Calculations on a hexagonal WC(10-11)/tetragonal MgSiAs₂(110) stack with r2SCAN+rVV10 with HSE06 band edges (remark: this method failed a lab check: a barrier's change between two metals on one substrate) yield an n-type SBH of 0.96 eV and a p-type SBH of 0.80 eV.

With r2SCAN+rVV10, we obtain for a cubic VRh₃(110)/tetragonal InGaSb₂(100) [zincblende (110)] junction a shortest interfacial contact distance of 2.49 Å and an interfacial dipole energy of -0.18 eV.

Calculations on the CuPd(110)/TaN-ended TaN(11−21) (ε-TaN type) interface with r2SCAN+rVV10 yield a work of interfacial separation per unit area of 3.08 J/m^2, a work of adhesion (capped at twice the metal surface energy) of 3.08 J/m^2, a Young contact angle θY of 55 ° and a vertical distance across the interface of 2.03 Å.

Calculations on 3C-SiC(110) contacted by Ti₂Pd₃ with DFT-r2SCAN yield an interfacial energy per unit area (γ_int) of 1.55 J/m^2.

With DFT-r2SCAN, we obtain for crystalline Os₃Re in contact with ZrO₂, interfacial oxygen 4.5 nm⁻² (remark: a learned potential made the glass) a vacuum work function of the electrode cleaved from the insulator of 5.812 eV and an unrelaxed W_sep of 1.757 J/m^2.

Calculations on the interface of In₀.₁₈₇₅Ga₀.₈₁₂₅As₀.₈₁₂₅Sb₀.₁₈₇₅ with GaSb₀.₄₃₇₅As₀.₅₆₂₅ on a (001) InP substrate with HSE06+SOC yield a barrier height for electrons going from the first layer to the second layer of 0.266 eV, a barrier height for holes going from the first layer to the second layer of -0.151 eV, a calculated bandgap of the first layer of 0.575 eV and a calculated bandgap of the second layer of 0.690 eV.

Calculations on a cubic ZrMo₂(110)/rhombohedral RbHoSe₂(10-14) junction with r2SCAN+rVV10 yield a shortest interfacial contact distance of 2.67 Å and an interfacial dipole energy of 1.27 eV.

With r2SCAN+rVV10, we obtain for Im-3m Li(110) on P21/m In6S7(001) a shortest interfacial contact distance of 2.21 Å and an interfacial dipole energy of -1.58 eV.

With r2SCAN+rVV10 with HSE06 band edges, we obtain for rhombohedral LaAlO₃(11-20) deposited on hexagonal MgTe(11-20) a barrier height for holes going from the film to the substrate of -1.79 eV and a barrier height for electrons going from the substrate to the film of 0.34 eV.

Calculations on InAlAs₂(001) contacted by VGe₂ with r2SCAN with HSE06 band edges (remark: this method failed its lab check) yield an n-type SBH of 0.52 eV and a p-type SBH of 0.84 eV.

With DFT-r2SCAN, we obtain for crystalline TiZrN₂ in contact with Al₂O₃, interfacial oxygen 4.5 nm⁻² (remark: a learned potential made the glass; this method failed its lab check) an effective work function (EWF) of 5.110 eV.

With DFT-r2SCAN, we obtain for AlP(001) contacted by Ga an interfacial energy per unit area (γ_int) of 0.67 J/m^2.

Calculations on ZnS(001) contacted by Gd with DFT-r2SCAN yield an interfacial energy per unit area (γ_int) of -4.07 J/m^2.

Calculations on amorphous Si0.6Pr0.4O1.8 on SiGe3 with dielectric-dependent PBE0 (remark: a learned potential made the glass; this method failed its lab check; 4f levels left out) yield a calculated band gap of the dielectric of 7.192 eV.

With DFT-r2SCAN, we obtain for F-terminated diamond(001) contacted by Ti₃Au an interfacial energy per unit area (γ_int) of -2.17 J/m^2.

Calculations on F-43m GaSb(110) on I-42m Cu2ZnGeSe4(101) with r2SCAN+rVV10 with HSE06 band edges yield a barrier height for holes going from the film to the substrate of 0.76 eV and a barrier height for electrons going from the substrate to the film of 0.58 eV.